Simulation summary

Q: What does revPBE give for Pd<sub>2</sub>EuGe<sub>2</sub> [P4/nmm, no. 129] ((110) plane strained biaxially by +1.5%) (remark: doubtful)?
A: The electronic DOS in a window of about ±0.2 eV centered on the Fermi energy is 0.534 states/eV per atom and the spin polarization P close to the Fermi level is 2.01 %.

Q: What does DFT-r2SCAN give for Ag<sub>3</sub>Pd [Pnnm, no. 58]?
A: The electronic DOS in a window of about ±0.2 eV centered on the Fermi energy is 0.324 states/eV per atom.

Task: estimate the optB86b-vdW result for CSi<sub>3</sub> [R3m, no. 160] ((0001) plane strained biaxially by +2.4%).
Answer: electronic DOS in a window of about ±0.2 eV centered on the Fermi energy 0.157 states/eV per atom and average v<sub>F</sub> 5.145 10⁵ m/s

Task: estimate the r2SCAN+rVV10 result for FeMgO<sub>3</sub> [R-3, no. 148].
Answer: electronic DOS in a window of about ±0.2 eV centered on the Fermi energy 0.586 states/eV per atom, spin polarization P close to the Fermi level -100 % and largest local spin magnetic moment μ<sub>spin</sub> 1.762 μ_B